compound  symmetry  functional  theoretical Eg [eV]
tetragonal Al7Ga8BiAg16Te32  I-4, #82  HSE06  1.41